CrPCl, sheet, +3% uniaxial strain in its plane, at right angles to a shortest lattice vector, other dimensions held / WC / maximum local spin moment: 2.381 μ_B / strain energy: 5.400 meV/atom / uniaxial stress as force per unit width (positive for tension): 1.654 N/m
TaNiSi2 [Pmn21] / PET-OMat-S (machine-learned potential) / bulk modulus B$_0$: 179 GPa
PZT 50/50 [Pmm2, #25] / DFT (PBEsol) / volume per atom: 13.6 A^3/atom
tetragonal perovskite sodium tantalate / PET-OMAD-S+D3(BJ) (machine-learned potential) / modulus of rigidity (Hill average): 112.5 GPa / Hill-averaged Young's modulus: 269.6 GPa / elastic tensor component C$_{11}$: 235.4 GPa / elastic tensor component C$_{12}$: 83.59 GPa / elastic tensor component C$_{13}$: 64.34 GPa / elastic tensor component C$_{33}$: 498.6 GPa
Pd$_3$AuCu$_4$ [Pmm2, #25], -3% uniaxial strain along [001], other dimensions held / EAM (force field) / strain energy: 8.628 meV/atom / longitudinal stress in uniaxial tension (+) or compression (−): -6.944 GPa
HfSSe [P3m1, #156], +0.75% uniaxial strain along [1-100] / PBE+D3(BJ) (remark: without LO-TO splitting) / ω$_{max}$(Γ): 302 cm-1
GaB$_3$N$_2$P$_2$ [P$\bar{6}$m2, #187] / GFN1-xTB (tight binding) (remark: doubtful: the gap is so narrow that the bands may be inverted) / hole eff. mass (directional harmonic avg.): 0.245 m_e
Ga4TeSe3 [P3m1] / DFT-LDA / energy measured from that of the P$\bar{3}$m1 ordering with an unlike-pair fraction of 17%: -0.117 meV/atom / hole eff. mass (directional harmonic avg.): 0.156 m_e
In$_3$GaSe$_2$S$_2$ [P3m1, #156], +3% biaxial strain in the (0001) plane, other dimensions held / DFT-LDA / strain energy: 13.99 meV/atom / direction-averaged in-plane stress σ$_{ip}$ (positive for tension): 2.762 GPa
ordered Ge$_{0.5}$Si$_{2.5}$N$_4$ [I$\bar{4}$, #82] / PBE+D3(BJ) / calculated band gap: 3.58 eV
ScInGa$_2$O$_6$ [R3, #146], +1.5% biaxial strain in the (0001) plane, other dimensions held / DFT (PBE) / m$_e$*: 0.29 m_e
RhCo3Ni4Al8 [P4/mmm], +1.5% shear strain between [110] and [001] / DFT-LDA / mean nearest-neighbour distance: 2.429 Å / shortest Rh nearest-neighbour distance: 2.521 Å / longest Rh–neighbour distance in the first coordination sphere: 2.983 Å